Simulation summary

Task: estimate the RPBE + transition-state theory with r²SCAN vibrations result for a native Si interstitial in orthorhombic Rh2Si in No. 62 (remark: the same calculation in r2SCAN missed its lab check on diffusion in compounds).
Answer: log10 of the defect's own diffusion coefficient in cm²/s at 300 °C (along c) -10.2

Q: What does RPBE + transition-state theory with r²SCAN vibrations give for the V adatom on the Al-terminated (101) surface of tetragonal Al3V (Strukturbericht D0_22) (ideal cut, lowest-energy termination) (remark: the same calculation in r2SCAN missed its lab check on pure metals' adatoms; its lowest form is V on Al's site plus Al adatom; uses lower magnetic states in which it wasn't relaxed; this ideal face wouldn't be stable in equilibrium)?
A: The log10 of the defect's own diffusion coefficient in cm²/s at 300 °C (along [010]) is -13.4, the log10 of the surface mass-transport diffusivity δD in cm³/s at 100 °C (along [010], stoichiometric crystal) is -30.1, the log10 of the surface mass-transport diffusivity δD in cm³/s at 300 °C (along [010], stoichiometric crystal) is -23.1 and the log10 of the surface mass-transport diffusivity δD in cm³/s at 400 °C (along [010], stoichiometric crystal) is -21.2.

Q: What does r²SCAN + transition-state theory with r²SCAN vibrations give for the Ta vacancy on Si/Ta-terminated CuAl2-type Ta2Si(101) (ideal cut, lowest-energy termination) (remark: this method missed its lab check on pure metals' adatoms; a lower path may exist; uses lower magnetic states in which it wasn't relaxed; this ideal face wouldn't be stable in equilibrium)?
A: The log10 of the defect's own diffusion coefficient in cm²/s at 300 °C (across [-1-11]) is -31.0.

Task: estimate the PBEsol + transition-state theory with r²SCAN vibrations result for a missing Si atom in tetragonal diplatinum silicide in No. 139 (remark: the same calculation in r2SCAN missed its lab check on diffusion in compounds; a lower path may exist).
Answer: log10 of the defect's own diffusion coefficient in cm²/s at 300 °C (along c) -33.1

Task: estimate the RPBE + transition-state theory with r²SCAN vibrations result for palladium–silicon divacancy in hexagonal palladium silicide in No. 189 (remark: the same calculation in r2SCAN missed its lab check on diffusion in compounds; the vibrations may not be converged with the k-points; a lower path may exist; may depend on the cell's size; the crystal distorts easily, so it may depend on the cell; may be far off, as the crystal is nearly unstable; an unusually small prefactor, for which the harmonic approximation is untested).
Answer: log10 of the defect's own diffusion coefficient in cm²/s at 300 °C (along c) -8.5

Task: estimate the PBEsol + transition-state theory with r²SCAN vibrations result for Zr vacancy in Zr2Si in I4/mcm (remark: the same calculation in r2SCAN missed its lab check on diffusion in compounds).
Answer: log10 of the defect's own diffusion coefficient in cm²/s at 300 °C (in the basal plane) -16.1

Task: estimate the RPBE + transition-state theory with r²SCAN vibrations result for aluminum–scandium divacancy in cubic scandium trialuminide in No. 221 (remark: the same calculation in r2SCAN missed its lab check on diffusion in compounds; a lower path may exist).
Answer: log10 of the defect's own diffusion coefficient in cm²/s at 300 °C -16.5

Task: estimate the r²SCAN + transition-state theory with r²SCAN vibrations result for the Ni adatom on Si-terminated fluorite NiSi2(311) (ideal cut, lowest-energy termination) (remark: this method missed its lab check on pure metals' adatoms; its lowest form is Ni on Si's site plus Si adatom; a lower path may exist; a lower form of the defect may exist; this ideal face wouldn't be stable in equilibrium).
Answer: log10 of the defect's own diffusion coefficient in cm²/s at 300 °C (across [0-11]) -16.8

Task: estimate the r²SCAN + transition-state theory with r²SCAN vibrations result for a native Si interstitial in orthorhombic palladium monosilicide in No. 62 (remark: this method missed its lab check on diffusion in compounds; its lowest form is Si on Pd's site plus Pd interstitial; a lower path may exist).
Answer: log10 of the defect's own diffusion coefficient in cm²/s at 300 °C (along a) -9.4

Q: What does PBEsol + transition-state theory with r²SCAN vibrations give for a missing Ta atom in tetragonal tantalum trialuminide in No. 139 (D022 structure) (remark: the same calculation in r2SCAN missed its lab check on diffusion in compounds; a lower path may exist)?
A: The log10 of the defect's own diffusion coefficient in cm²/s at 300 °C (in the basal plane) is -36.5.

Task: estimate the PBEsol + transition-state theory with r²SCAN vibrations result for the Al adatom on Al/Ni-terminated D513 Ni2Al3(11-20) (ideal cut) (remark: the same calculation in r2SCAN missed its lab check on pure metals' adatoms; its lowest form is Al on Ni's site plus Ni adatom; this ideal face wouldn't be stable in equilibrium).
Answer: log10 of the defect's own diffusion coefficient in cm²/s at 300 °C (across [001]) -11.9

Task: estimate the RPBE + transition-state theory with r²SCAN vibrations result for the Ni vacancy on Al/Ni-terminated CsCl-type NiAl(211) (ideal cut) (remark: the same calculation in r2SCAN missed its lab check on pure metals' adatoms).
Answer: log10 of the defect's own diffusion coefficient in cm²/s at 300 °C (along [01-1]) -14.5, log10 of the surface mass-transport diffusivity δD in cm³/s at 100 °C (along [01-1], stoichiometric crystal) -33.2, log10 of the surface mass-transport diffusivity δD in cm³/s at 300 °C (along [01-1], stoichiometric crystal) -25.0 and log10 of the surface mass-transport diffusivity δD in cm³/s at 400 °C (along [01-1], stoichiometric crystal) -22.7

Task: estimate the RPBE + transition-state theory with r²SCAN vibrations result for V_Al at the fcc Al(311) surface (ideal cut) (remark: the same calculation in r2SCAN missed its lab check on pure metals' adatoms).
Answer: log10 of the defect's own diffusion coefficient in cm²/s at 300 °C (across [0-11]) -6.8, log10 of the surface mass-transport diffusivity δD in cm³/s at 100 °C (across [0-11]) -20.9, log10 of the surface mass-transport diffusivity δD in cm³/s at 300 °C (across [0-11]) -16.4 and log10 of the surface mass-transport diffusivity δD in cm³/s at 400 °C (across [0-11]) -15.2

Q: What does PBEsol + transition-state theory with r²SCAN vibrations give for Hf_ad on Al-terminated D0_22-Al3Hf(001) (top atoms shifted to the lowest form found in the cut's own cell) (remark: the same calculation in r2SCAN missed its lab check on pure metals' adatoms; its lowest form is Hf on Al's site plus Al adatom)?
A: The log10 of the defect's own diffusion coefficient in cm²/s at 300 °C is -24.3, the log10 of the surface mass-transport diffusivity δD in cm³/s at 100 °C (stoichiometric crystal) is -57.2, the log10 of the surface mass-transport diffusivity δD in cm³/s at 300 °C (stoichiometric crystal) is -40.9 and the log10 of the surface mass-transport diffusivity δD in cm³/s at 400 °C (stoichiometric crystal) is -36.4.

Q: What does RPBE + transition-state theory with r²SCAN vibrations give for a single nickel adatom on the nickel/silicon-terminated (010) face of MnP-structured NiSi (ideal cut) (remark: the same calculation in r2SCAN missed its lab check on pure metals' adatoms; its lowest form is Si vacancy plus Si on Ni's site plus 2 × Ni adatom; this ideal face wouldn't be stable in equilibrium)?
A: The log10 of the defect's own diffusion coefficient in cm²/s at 300 °C (along [100]) is -9.4.

Task: estimate the r²SCAN + transition-state theory with r²SCAN vibrations result for the Nb adatom on Al/Nb-terminated D022 Al3Nb(112) (ideal cut) (remark: this method missed its lab check on pure metals' adatoms; its lowest form is Nb on Al's site plus Al adatom; a lower path may exist; uses lower magnetic states in which it wasn't relaxed).
Answer: log10 of the defect's own diffusion coefficient in cm²/s at 300 °C (across [11-1]) -15.7, log10 of the surface mass-transport diffusivity δD in cm³/s at 100 °C (across [11-1], stoichiometric crystal) -60.4, log10 of the surface mass-transport diffusivity δD in cm³/s at 300 °C (across [11-1], stoichiometric crystal) -42.7 and log10 of the surface mass-transport diffusivity δD in cm³/s at 400 °C (across [11-1], stoichiometric crystal) -37.8